Within r²SCAN, In2O3 (Ia-3) with Y on 1.56% of the In sites (4.8×10²⁰ cm⁻³) (periodic array of neutral dopants, site beside 6 O, at the undoped r2SCAN lattice, site symmetry 2) (remark: not checked against measurements; another form is close in energy, and other methods may prefer it) is found to have an average Y nearest-neighbor distance of 2.251 angstrom, a shortest distance from Y to an atom in its first coordination shell of 2.199 angstrom, a longest Y nearest-neighbor bond length of 2.302 angstrom, a displacement Δr of Y relative to the host lattice site of 0.00 angstrom, an average first-nearest-neighbor (1NN) distance at the host site prior to substitution of 2.189 angstrom and a mean linear strain ε_lin if the fixed-cell constraint were released of 0.075 %. Interstitial F in Nb2N (space group P-31m) (another low site, F next to 6 Nb and 2 N, 2.17 Å from the nearest ideal Nb site) was studied in RPBE on rescaled r²SCAN geometries (remark: not checked against measurements), where its energy relative to the most stable r2SCAN site (F with 4 Nb and 3 N neighbors) excluding zero-point energy equals 0.17 eV. Within rev-vdW-DF2, a single H-for-Al substitution 4.2 Å under the mixed Al–Ru termination of RuAl(110) (H sits at the side of the vacancy, whose formation is included) is found to have a Δz of H from the topmost clean-surface atoms (positive outward) of -4.93 angstrom, a deviation of the hydrogen atom from the regular lattice position of 1.14 angstrom, a distance from the hydrogen atom to its nearest ruthenium neighbor of 1.79 angstrom, a distance from the hydrogen atom to its nearest aluminum neighbor of 2.10 angstrom, a net Bader charge of H of -0.19 e and a largest shift in a host atom's position of 0.11 angstrom. Within transition-state theory on RPBE-D3(0) on r²SCAN+rVV10 geometries, one Br atom on free-standing monolayer h-BN, single B vacancy with 3 rim atoms replaced by O (remark: not checked against measurements; bonds of the sheet break open; the atom probably desorbs more easily than it passes; rough, by a factor of ten or more; no tunnelling) is found to have a log10 of the jump frequency in s⁻¹ from the landing site over the through-membrane barrier at 25 °C of -68.4 and a log10 of the jump frequency in s⁻¹ from the landing site over the through-membrane barrier at 400 °C of -24.2. Within r²SCAN+rVV10, a Cl atom (bonded to W, and to Ti of the surface; one of 4 alike) of intact adsorbed WCl5 on bare TiN(100) (coverage 0.86 per nm²) is found to have a Cl-W bond distance of 2.43 angstrom, an adsorbate–surface Cl–Ti bond length of 2.42 angstrom and a Δz above the uppermost heavy atom of the adsorbate-free surface of 2.4 angstrom. Within HSE06 on r²SCAN geometries, wurtzite-phase CdSe (P6_3mc) with an In concentration of 4.9×10²⁰ cm⁻³ (2.78% of the Cd sites) (periodic array of neutral dopants, at the undoped r2SCAN+rVV10 lattice, no spin-orbit coupling) (remark: not checked against measurements) is found to have an electron Fermi energy (E_F − E_c) with the donors replaced by host atoms and their electrons compensated by jellium of 1.124 eV. C on O's site with added H near the interface of amorphous HfO2 on amorphous In3GaZn2O8 (0.5 Å into the amorphous In3GaZn2O8 from interface 1) was studied in r²SCAN (remark: one site in one model; includes a wider rearrangement of the stack; the passivant doesn't stay bonded at the defect; not checked against measurements), where its binding energy of H relative to a free H atom (positive if bound), charge state +4 before and after binding equals 2.19 eV and its binding energy of H relative to a free H atom (positive if bound), charge state +3 before and after binding equals 3.21 eV. Within r²SCAN+rVV10, the band of the O-H stretch of weakly hydrogen-bonded OH bonded to Si (the lower in wavenumber of 2 such; one mode per cell) at the reacting site before the step O-H* + Si(nPr)Cl3 → O-SiCl3* + C3H8 on α-cristobalite SiO2(101) with 4.9 single silanols per nm² (1.6 nm² cell) is found to have a mean length of the bonds involved in the stretch of 0.968 angstrom, a bond-parallel Cartesian force constant k_∥ between the two bonded atoms of 47.1 eV/Å² and a hydrogen-to-oxygen distance in the hydrogen bond of 2.30 angstrom. Within ωB97X-D3(BJ), the Ti(NH2)Br3 + NH3 → Ti(NH2)2Br2 + HBr protolysis transition state in the gas phase (singlet path) is found to have a r_H–Br (forming bond) of 1.60 angstrom and a H–Br Mayer bond order (forming bond) of 0.70. Within r²SCAN, the Cl–vacancy complex (Cl_Se–V_Zn) in zinc-blende ZnSe (space group F-43m, No. 216) (in its lowest form at each charge) (remark: not checked against measurements) is found to have an Ω_rel for q = -1 with E_F at the valence-band maximum of -11.5 Å3, a relaxation volume ΔV_rel of the -1 charge state, Fermi energy at the conduction band edge of -22.0 Å3, a change in formation energy per unit tensile biaxial strain in the (001) plane for charge state -1 with the Fermi level at the valence band maximum of 39 meV/%, a strain sensitivity of the defect formation energy under [110] uniaxial tensile stress, signed minimum over orientations (q = -1, Fermi level at VBM) of 17 meV/% and a formation energy change per unit tensile strain under [110] uniaxial stress, highest value over orientations, q = -1, E_F at the valence band maximum of 23 meV/%. Within r²SCAN+rVV10, the reaction Si-C + CH3OH → Si-OCH3 + H-C of one molecule with one Si-C bond in amorphous Si-O-C network in which 9% of the atoms are C and none are H (model stoichiometry Si42C10O64) (at one 1.97 Å bond picked for a low product, with the attacked Si bonded to 3 O and 1 C, and the leaving C to 4 Si at angles of 100°, 110° and 111° to the bond, at the transition state) (remark: the glass is a bond-switching model; other bonds change too; the highest of 3 saddles; the H passes by way of another atom; a higher saddle may lie on the way) is found to have a net Bader charge of the silicon atom under attack of 3.12 e, a net atomic charge of the leaving C from Bader analysis of -2.66 e, a Bader charge of the oxygen from the molecule of -1.33 e and a net atomic charge of the transferred H from Bader analysis of 0.66 e. Within r²SCAN, RuSi (space group Pm-3m) (in uniaxial strain normal to (111), lateral lattice held) (remark: past the first instability in r2SCAN) is found to have an E_strain at tensile strain ε = 45% of 982.3 meV atom⁻¹, an E_strain at tensile strain ε = 48% of 1060.1 meV atom⁻¹, an E_strain at tensile strain ε = 51% of 1138.0 meV atom⁻¹, an E_strain at tensile strain ε = 54% of 1216.0 meV atom⁻¹, an E_strain at tensile strain ε = 57% of 1294.1 meV atom⁻¹ and an E_strain at tensile strain ε = 60% of 1372.1 meV atom⁻¹. Within HSE, interstitial Al (Al_i) in rhombohedral GeTe (remark: a charge may not be stable; a lower state may be missing; this method missed its lab check) is found to have a most positive stable charge of 3 e. Within r²SCAN with half a core hole, an O atom (neighbours Ga at 1.80 Å (which has 4 O), Ga at 1.82 Å (3 O); 2.64 Å from the defect) at an O vacancy (charge 0; the missing O was bonded to 1 In and 2 Ga; nearest metals Ga at 1.3 Å, Ga at 1.8 Å, In at 2.4 Å, Ga at 3.3 Å and Ga at 3.6 Å) in amorphous ternary oxide containing indium and gallium in a mole ratio of 1 to 5 (1 eV broadening, energy scale calibrated to ZnO's measured peak) (remark: such values missed their lab check; a learned potential made the glass) is found to have an E_onset (O K-edge, σ = 0.25 Mb) of 531.43 eV, an O K-edge absorption centroid position in the 528–548 eV window of 539.17 eV, an oxygen K-edge absorption peak energy (1st of 5 peaks) of 533.2 eV, an energy of the 2nd of 5 maxima in the oxygen K-edge X-ray absorption spectrum of 536.6 eV, an E_peak (O K-edge absorption, peak 3 of 5) of 538.4 eV and an oxygen K-edge absorption peak energy (4th of 5 peaks) of 540.0 eV. a freestanding Hf0.5Zr0.5O2 membrane with (011) faces and 8 cation layers, derived from the polar oIII polymorph (Pca2_1) (polar axis c, Hf and Zr in alternate planes, with 2 × (F⁻ added on the positive face and O replaced by F on the negative face) per 37 Å² cell) was studied in r²SCAN+rVV10 (remark: not checked against measurements; it may have no barrier to the lower form; only metastable), where its effective coordination number (ECoN) of cation layer 1 from the positive polar face equals 5.5, its effective coordination number (ECoN) of cation layer 2 from the positive polar face equals 6.7, its effective coordination number (ECoN) of cation layer 3 from the positive polar face equals 6.6, its effective coordination number (ECoN) of cation layer 4 from the positive polar face equals 6.9, its effective coordination number (ECoN) of cation layer 5 from the positive polar face equals 7.0 and its effective coordination number (ECoN) of cation layer 6 from the positive polar face equals 6.7. Within r²SCAN on r²SCAN+rVV10 geometries, one Cl2 molecule in organosilicate glass (SiCOH) with one methyl group to each Si (modelled as Si22C22O33H66) (at one cell's bottleneck, centred 1.19 Å from the nearest atom of the undisturbed glass, closest contact Cl to H 2.64 Å) (remark: not checked against measurements; the glass is a bond-switching model; for the intact gas, which may also react with the glass; what the saddle joins is unconfirmed; the barrier is only a lower bound for its path; one of the path's saddles is unconfirmed, so the barrier may be too low; a lower path may be missing) is found to have an activation energy for permeation, from the gas phase to the top of the easiest path through the glass of 0.70 eV and a diffusion energy barrier ΔE_diff (top of the easiest pathway through the glass, with the lowest-energy site as zero) of 0.80 eV. An In atom (with a share of the trapped electrons; neighbours O at 2.17, 2.24, 2.31, 2.40 and 2.61 Å; nearest metal Zn at 2.62 Å; 2.95 Å from the defect) at interstitial H (charge -1; as a hydroxyl; nearest metals Zn at 2.4 Å, Ga at 2.4 Å, In at 2.7 Å, Zn at 2.8 Å and Zn at 2.8 Å) in non-crystalline In–Ga–Zn oxide with [In]:[Ga]:[Zn] = 1:3:2 was studied in LAK ΔSCF on r²SCAN geometries (remark: not checked against measurements; a learned potential made the glass; metals trap two of the electrons, and in HSE06 such forms are almost never as stable as charge +1; without the cell's charged background, about 0.2 eV higher per unit of positive charge), where its ΔE_B(In 3d) with respect to the pristine-film In average equals -0.57 eV. An H on metal at an O vacancy holding two H (charge +2) in non-crystalline In–Ga–Zn oxide with [In]:[Ga]:[Zn] = 3:1:1 was studied in HSE06 on r²SCAN geometries (remark: such values missed their lab check, which had only other elements; a learned potential made the glass; some sites include a lasting rearrangement of the glass), where its mean magnitude of the ²H quadrupolar coupling constant C_Q over 8 sites equals 0.054 MHz, its minimum magnitude of the ²H quadrupolar coupling constant C_Q over 8 sites equals 0.031 MHz, its max abs(C_Q) for ²H over 8 sites equals 0.073 MHz and its 1σ scatter of absolute ²H C_Q values over 8 sites equals 0.016 MHz. a Si•(O₂Si) dangling bond near the Si(110)/SiO2 boundary (1.4 Å into the amorphous SiO2 from interface 1, total charge 0, reaction: Si-F + H2O → Si-OH + HF) was studied in HSE (remark: one path at one site in one model; a route with other bond changes is lower; not checked against measurements), where its forward barrier height equals 1.85 eV. Within RPBE-D3(0) on r²SCAN+rVV10 geometries, 1H-MoS2 monolayer (free-standing) with one upper-face S replaced by O, plus one N atom (remark: r2SCAN+rVV10 missed the one such barrier measured; partly strain, at r2SCAN+rVV10's lattice constant) is found to have a TS energy for crossing the sheet (free-atom reference) of 0.42 eV, an E_TS for penetration relative to ½ N2 of 5.45 eV and an energy at the highest point of the path through the sheet, relative to an adatom on the pristine sheet of 1.85 eV. Within HSE06 on r²SCAN geometries, an O atom (bonded to 1 In, 1 Ga and 1 Zn; to 1 In, 1 Ga and 2 Zn without the defect; 2.25 Å from the defect) at an O vacancy (charge +2; the missing O was bonded to 1 In, 1 Ga and 2 Zn; nearest metals Zn at 1.5 Å, Ga at 2.3 Å, In at 2.4 Å, Ga at 3.2 Å and Zn at 3.3 Å) in a-InGaZnO4 (low density, 5.53 g/cc) (remark: such values missed their lab check; a learned potential made the glass) is found to have a ¹⁷O quadrupolar coupling constant C_Q of 4.09 MHz. Within r²SCAN with semicore states, an O atom (bonded to 3 Ga at 1.84 to 1.93 Å) in amorphous ternary oxide containing gallium and zinc in a mole ratio of 5 to 1 (defect-free, quenched sample 8) (remark: such values missed their lab check; a learned potential made the glass) is found to have a ¹⁷O quadrupolar coupling constant C_Q of 4.79 MHz. Within HISS, the oxygen vacancy near the interface between Al2O3 and In-terminated InP(001) (0.1 Å into the amorphous Al2O3 from interface 1, the upper cation-terminated (001) face of InP against Al2O3, total charge 0, reaction: the O vacancy + H2 → 2 H on its cations) (remark: one path at one site in one model; not checked against measurements) is found to have a forward barrier height of 1.03 eV. Within r²SCAN+rVV10 on rev-vdW-DF2 geometries, an ordered monolayer of the sulfonic acid C4H10O3S (R-SO3H → RSO3* + ½ H2, R = butyl) on clean Al(111) single-crystal surface (remark: this kind of calculation missed its lab check) is found to have an optimal packing density among 3.63, 4.15 and 4.84 (lowest energy per molecule) of 4.15 molecules/nm². Within r²SCAN on HSE06 geometries, substitutional Be (Be_C) in diamond (C) (charge 0, spin 1, about Cs symmetry, nucleus: C with 3 C at 1.50 to 1.51 Å and 1 Be at 1.74 Å, with the most spin, mean of 2 alike) is found to have a ∫(ρ↑ − ρ↓) dV over the atom's Voronoi cell of 0.312 electrons. Within ωB97X-D3(BJ), the reactant complex (RC) for the abstraction Ga(C2H5)3(g) + O(g) → Ga(CH3CH)(C2H5)2(g) + OH(g) (triplet) is found to have an interatomic distance R(C-H) for the bond cleaved during the reaction of 1.10 angstrom, a Mayer bond order of the reaction's scissile C–H bond of 0.94, a distance between the O and H atoms that become bonded in the reaction of 3.12 angstrom and a Mayer bond index of the O-H bond that the reaction creates of 0.00. Within r²SCAN+rVV10//rev-vdW-DF2, adsorbed SiCl4 on the mixed Co/Si-terminated (100) surface of CoSi with an ethylcyclopentadienyl (EtCp) precoverage of 1.9 per nm² (1.56 nm² cell) (remark: the same calculation in rev-vdW-DF2 missed its lab check on clean surfaces; the slab's lower magnetic state isn't used) is found to have an E_ads (negative if bound) of -0.60 eV. Within r²SCAN on HSE06 geometries, the Hf–Si complex (Hf_Al–Si_Al) in theta-Al2O3 (charge -1, spin 1/2, on the Al site with 4 O at a mean 1.77 Å and the Al site with 6 O at a mean 1.93 Å, about Cs symmetry, nucleus: Al with 6 O at 1.78 to 1.98 Å, 3.08 Å from the atom with the most spin, mean of 2 alike) (remark: the isotropic part lacks core polarization) is found to have a ²⁷Al Fermi contact coupling A_iso of 46.8 MHz and a ²⁷Al dipolar hyperfine coupling b (A_∥ = a_iso + 2b) of 1.74 MHz. Within r²SCAN with semicore states, an O atom (bonded to 1 Ga and 2 Zn at 1.83 to 1.94 Å) in amorphous ternary oxide containing gallium and zinc in a mole ratio of 1 to 2 (defect-free, quenched sample 6) (remark: such values missed their lab check; a learned potential made the glass) is found to have a ¹⁷O quadrupolar coupling constant C_Q of 4.54 MHz. Zn2SnO4 (P4122) doped with 1.5×10^21 cm^-3 Cl on O sites (3.12% substitution) (periodic array of neutral dopants, site beside 3 Zn and 1 Sn, at the undoped r2SCAN lattice, site symmetry 1, no spin-orbit coupling) was studied in TASK on r²SCAN geometries (remark: not checked against measurements), where its number of free electrons donated by each dopant atom equals 1. Cu on Zn's site next to a vacancy of Zn in wurtzite ZnO (space group P63mc) (net spin 3 μB at charge 0 and 2 μB at charge -1) was studied in HISS (remark: such barriers missed their lab check, and real ones can be far lower), where its Marcus electron-capture barrier, q = 0 equals 0.36 eV and its Marcus barrier for valence-band hole capture by the -1 charge state equals 0.02 eV. the cleavage of the Si–Si bond in the Si cluster model SiF3-SiH2SiH3 by HF in water (3 further explicit waters, etchant at 1 mol/L, associative path) was studied in B3LYP-D4/C-PCM (remark: this method missed its lab check; B3LYP-D4 and ωB97M-V disagree, so the saddle may be misplaced), where its ΔG(lower → upper point) at T = 25 °C using the barrier-determining pair from ωB97M-V equals 125.0 kJ/mol.